trigonal Zr<sub>2</sub>N (space group P-3m1), (0001) surface plane, sites: 1 by RPA, on RPBE's structures -> chlorine adsorption energy in the random phase approximation -3.11 eV
Li2CuAs (space group P63/mmc), (0001) surface, sites: 1 by RPA, on RPBE's structures -> chlorine adsorption energy in the random phase approximation -2.24 eV